First-principles data

PET-OMat-S (machine-learned potential) run on orthorhombic NiGe (Pnma), (100) surface, 10.5 Å film finished: surface formation energy = 1.63 J m⁻²
DFT (PBEsol) run on molybdenum (Mo), (001) surface, thickness t = 11.0 Å finished: surface formation energy = 3.61 J m⁻² [expt.: Mo (Im-3m): mean surface energy = 1.96 J/m² (solid-vapor, at the melting point)]
DFT (PBEsol) run on GeSiN2O(001) (P21), thickness t = 19.2 Å finished: surface formation energy = 1.58 J m⁻²
r2SCAN meta-GGA run on CaLiAs(10-10) (P-62m), thickness t = 18.6 Å (remark: doubtful: it includes the strain energy of another functional's geometry) finished: surface formation energy = 1.00 J m⁻²